compound; symmetry; system; functional; remark; spin density integrated over the atom's Voronoi cell [electrons]
diamond cubic Si; -; Zn–Pt defect pair (Zn_{Si}–Pt_{Si}), charge -1, spin 1/2, about Cs symmetry, nucleus: Si with 3 Si at 2.33 to 2.35 Å and 1 Zn at 2.35 Å, 3.9 Å from the atom with the most spin; r²SCAN on HSE06 geometries; sensitive to the k-mesh; 0.057
theta-Al2O3; C2/m; F on O's site next to a vacancy of O, charge 0, spin 1/2, on the O site with 3 Al at a mean 1.83 Å and the O site with 3 Al at a mean 1.79 Å, about C1 symmetry, nucleus: F with 3 Al at 1.92 to 2.14 Å, part of the defect, 2.14 Å from the atom with the most spin; r²SCAN on HSE06 geometries; -; 0.035